Calculated properties

| Formula | Functional | Remark | lg(k_rev/s⁻¹) at 300 °C, site-normalised, unit coverages |
|---|---|---|---|
| Mo(C2H5)F5(ads) → Mo(C2H4)F5(ads) + H(ads) on the Mo(110) surface | harmonic transition-state theory on r2SCAN+rVV10//rev-vdW-DF2 | the same calculation in rev-vdW-DF2 missed its lab check on barriers; only an estimate, as no saddle converged; a reactant or product has no intact minimum | 4.2 |
| surface reaction Al(CH3)2F_ads → Al(CH3)F_ads + CH3_ads over Ru(0001) | harmonic transition-state theory on RPBE//rev-vdW-DF2 | no saddle, as the path falls straight to the products; a reactant or product has no intact minimum | 10.0 |
| the reaction Mo(CO)6* → Mo(CO)5* + CO* on Si-terminated hexagonal MoSi2(10-11) | harmonic transition-state theory on optB88-vdW//rev-vdW-DF2 | the same calculation in rev-vdW-DF2 missed its lab check on barriers; the surface itself rearranges | -5.5 |